Simulation summary

Within PBE, C₄NbTa₃ in Cmmm (uniaxial strain ε = -2% along [010]) is found to have a DOS near E_F (about ±0.2 eV) of 0.332 states/eV per atom, an energy difference ΔE with respect to the unstrained lattice of 10.47 meV atom⁻¹ and an axial stress under uniaxial loading (tensile positive) of -15.61 GPa.

NiSi₆Ti₂ in Immm was studied in MACE-MPA-0 (machine-learned potential), where its polycrystalline shear modulus in the Voigt-Reuss-Hill approximation equals 66.73 GPa and its E_Hill equals 169.9 GPa.

HfN₂Nb in P-6m2 was studied in PBEsol, where its DOS near E_F (about ±0.2 eV) equals 0.344 states/eV per atom and its average band velocity magnitude at E_F equals 4.610 10⁵ m/s.

Within r²SCAN, Hf₃N₅Zr₂ in I4/mmm is found to have a DOS near E_F (about ±0.2 eV) of 0.300 states/eV per atom.